Calculated properties

According to r²SCAN, the (201) surface plane of chromium monogermanide (CrGe) (space group P213) has a work function of 4.48 eV.
At the r²SCAN level, SrIn2WTe6 (space group P-1) shows an energy of formation of -0.63 eV per atom.
According to r²SCAN, willemite-II silicon nitride has an energy of formation of -1.18 eV per atom. Experimentally, Si3N4 (β, P63) has a formation enthalpy of -827.8 kJ/mol.
According to r²SCAN, CoAuO2(10-10) surface (space group P63/mmc) (spin polarisation off) has a surface energy of 1.29 J/m².
According to r²SCAN, bismuth oxide (Bi2O3) (space group P64) has a theoretical band gap of 3.07 eV. Measurements on Bi2O3 (α, monoclinic, P21/c) find a band gap of 2.8 eV.
At the r²SCAN level, MgHfZn2 (space group R-3m) shows an energy of formation of -0.19 eV per atom.
According to r²SCAN, YThAu2AlSn (space group P-4m2) has a volume of 25.6 Å³ per atom.
According to r²SCAN, ScAl3C3 (space group Pbca) has an energy of formation of -0.49 eV per atom.
According to r2SCAN+rVV10, FeP3N6 (space group P42/nmc) has a volume of 10.6 Å³ per atom.
According to r2SCAN, initial state alone, NiPd2Zn (space group P4/mmm) (element: Pd) has a mean initial-state estimate of the Pd 3d5/2 binding energy of 335.62 eV and a range of the initial-state estimates of Pd 3d5/2 over the sites of 0.00 eV.
At the r²SCAN level, CrHf3N5 (space group P-6m2) shows a largest atomic moment of 2.12 μB, a magnetisation of 0.00 T and a lead of parallel spins over the best other order of -58 meV per magnetic atom.
At the r2SCAN+U level, SrAcFeReO6 (space group P4/mmm) shows a shear modulus of 87 GPa and a Young's modulus of 225 GPa.
According to r²SCAN, the (103) surface of WSi (space group P4/nmm) has a work function of 4.50 eV.
At the r²SCAN level, Ti2GeO2 (space group P1) (remark: the magnetic order is undecided) shows a net moment of 0.01 μB per atom.
At the r2SCAN+U level, FeScTiO5 (space group P21/c) shows an energy of formation of -2.97 eV per atom.
According to r²SCAN, Ti6MnGe (space group Pmmn) has a largest atomic moment of 0.62 μB, a magnetisation of 0.00 T, a size of the spin polarisation at Fermi level of 0.00 % and a lead of parallel spins over the best other order of -15 meV per magnetic atom.
At the r²SCAN level, cubic magnesium arsenide(111) surface (space group Ia-3) shows a surface energy of 0.59 J/m².
According to r²SCAN, CaTiRhAgBi3 (space group Pm) has an energy of formation of -0.47 eV per atom.
According to r2SCAN+rVV10, MgV2S4 (space group Fd-3m) (remark: the magnetic order is undecided) has a largest atomic moment of 1.82 μB, a magnetisation of 0.35 T, a size of the spin polarisation at Fermi level of 100 % and a lead of parallel spins over the best other order of 2 meV per magnetic atom.
At the r2SCAN+rVV10 level, InSiS (space group R-3m) shows a theoretical least direct gap of 1.23 eV.
According to r2SCANh, Li7Mg7AlP8 (space group F-43m) has a theoretical band gap of 2.42 eV.
According to r²SCAN, the (211) surface of Ta4Si3 (space group I-43d) has a surface energy of 2.06 J/m².
According to r2SCAN+U, AgCo2O4 (space group Pmmn) has a net moment of 0.00 μB per atom.
At the r2SCAN+U level, Li4Mn8Fe3AlO16 (space group P-4m2) shows an energy of formation of -2.07 eV per atom.